According to r2SCAN meta-GGA, Ga4PdIr3Y2 in P-4m2 has a colour CIELAB (L*) of 78, a colour CIELAB (a*) of -1, a colour CIELAB (b*) of -2 and a colour CIELAB (C*) of 2.
According to r2SCAN+rVV10, TlBr2 in Pnna has an elastic constant (C44) of 4.9 GPa, an elastic constant (C55) of 3.6 GPa and an elastic constant (C66) of 8.0 GPa.
At the r2SCAN meta-GGA level, Pt3MnLa2Sb4 in P-4m2 shows a plasma frequency of 2.37 eV, a rms Fermi velocity of 3.85 ×10⁵ m/s, a resistivity times mean free path of 39.1 ×10⁻¹⁶ Ω m², a lowest plasma frequency of 1.22 eV, a highest plasma frequency of 2.77 eV and a resistivity times mean free path along best axis of 29.5 ×10⁻¹⁶ Ω m².
According to r2SCAN meta-GGA, Gd2Ir2Be in Immm has a mean interband ε2 from 800 to 2500 nm of 28.
According to r2SCAN+U, PuMgF6 in C2/m has an electrons per atom (filled shells, Pu 6d) of 1.1, a band centre from the valence band top (filled shells, Pu 6d) of -3.59 eV, an electrons per atom (filled shells, Pu 5f) of 4.6, a band centre from the valence band top (filled shells, Pu 5f) of -1.17 eV, an electrons per atom (filled shells, F 2p) of 5.6 and a band centre from the valence band top (filled shells, F 2p) of -2.98 eV.
According to r2SCAN meta-GGA, AlGa2Sc3 in Cmmm has an absorption of a small sphere in water (400 to 700 nm) of 13 μm²/μm³ and an absorption of a small sphere in water (700 to 1350 nm) of 3.1 μm²/μm³.
According to r2SCAN+U, MnKCl3 in Pnma has a mean Bader basin volume (K) of 21.1 Å³, a mean Bader basin volume (Mn) of 11.4 Å³ and a mean Bader basin volume (Cl) of 30.6 Å³.
At the r2SCAN+U+rVV10 level, CuKCsCl4 in P2_1/m shows a mean spins with what they induce (Cu) of 1 μB.
According to HSE06 hybrid DFT, Rh2NiO6 in P-31m has a calculated band gap of 0.00 eV.
According to r2SCAN meta-GGA, Al2Sc6C in Fm-3m has a permittivity at 633 nm (ε1) of -2.6 and a permittivity at 633 nm (ε2) of 16.
At the r2SCAN meta-GGA level, SnNb5B2 in I4/mcm (remark: metallic, and in good metals electrons carry most of the heat) shows a bulk over shear modulus of 1.66, a longitudinal sound speed of 6.62 km/s, a transverse sound speed of 3.82 km/s, a mean sound speed of 4.24 km/s, a Debye temperature of 508 K and a minimum lattice thermal conductivity of 1.3 W/(m K).
At the r2SCAN+rVV10 level, C14H8S4 in P2/c shows an electrons per atom (filled shells, C 2p) of 3.1, an electrons per atom (filled shells, H 1s) of 0.7, a band centre from the valence band top (filled shells, H 1s) of -6.69 eV, an electrons per atom (filled shells, S 3p) of 4.0 and a band centre from the valence band top (filled shells, S 3p) of -4.15 eV.